First-principles data

Si at the Σ9 (221)[1-10] symmetric tilt grain boundary in bcc W (substituting for W, 1.11 solute atoms per nm²) was studied in PBEsol + SOC + Landauer transport (remark: the same calculation in r2SCAN missed its lab check on pure metals' clean boundaries; may not be converged), where its ΔγGB (specific resistance change from the clean GB) equals 0.14 fΩ m², its area-specific resistance equals 2.08 fΩ m², its average probability of electron reflection equals 61.9 % and its areal Landauer conductance equals 0.2972 ×10¹⁵ S/m².
Within LAK + Landauer transport, Sn substituting for Al at the Σ3 (111)[1-10] symmetric tilt grain boundary in CsCl-type NiAl (7.04 solute atoms per nm²) (remark: the same calculation in r2SCAN missed its lab check on pure metals' clean boundaries; may not be converged) is found to have a ΔγGB (specific resistance change from the clean GB) of -0.061 fΩ m², an area-specific resistance of 0.657 fΩ m², an average probability of electron reflection of 41.4 % and an areal Landauer conductance of 0.6310 ×10¹⁵ S/m².
Within LAK + Landauer transport, Ta at the Σ3 (111)[1-10] symmetric tilt grain boundary (coherent twin) in fcc Ir (substituting for Ir, 5.21 solute atoms per nm²) (remark: the same calculation in r2SCAN missed its lab check on pure metals' clean boundaries; may not be converged) is found to have a ΔγGB (specific resistance change from the clean GB) of 0.323 fΩ m², an area-specific resistance of 0.422 fΩ m², an average probability of electron reflection of 44.0 % and an areal Landauer conductance of 1.041 ×10¹⁵ S/m².
Ru impurity at the fcc Rh Σ9 (114)[1-10] symmetric tilt GB (substituting for Rh, 3.26 solute atoms per nm²) was studied in LAK + Landauer transport (remark: the same calculation in r2SCAN missed its lab check on pure metals' clean boundaries; may not be converged), where its ΔγGB (specific resistance change from the clean GB) equals 0.032 fΩ m², its area-specific resistance equals 0.431 fΩ m², its average probability of electron reflection equals 50.8 % and its areal Landauer conductance equals 1.177 ×10¹⁵ S/m².